r2SCAN meta-GGA gives SrPtSi2 (Cmcm) a G of 48.0 GPa, an E of 124 GPa, a Poisson's ratio of 0.29, a ρ of 7.03 g/cm^3, a hydrostatic bulk modulus of 98.0 GPa and a universal anisotropy of 0.23.
r2SCAN meta-GGA predicts that Rh1 Sr4 Zn3 (Pmm2) has a G of 13.7 GPa, an E of 35.5 GPa, a Poisson's ratio of 0.30, a ρ of 4.53 g/cm^3, a hydrostatic bulk modulus of 29.0 GPa and a universal anisotropy of 1.2.
r2SCAN meta-GGA gives Pd1 Rh6 V1 (P4/mmm) a G of 138 GPa, an E of 351 GPa, a Poisson's ratio of 0.28, a ρ of 11.7 g/cm^3, a hydrostatic bulk modulus of 263 GPa and a universal anisotropy of 0.42.
r2SCAN+rVV10 gives Cu1 S5 Sb2 Sc1 (Cmc21) a G of 23.3 GPa, an E of 56.4 GPa, a Poisson's ratio of 0.21, a ρ of 4.29 g/cm^3, a hydrostatic bulk modulus of 26.7 GPa and a universal anisotropy of 1.6.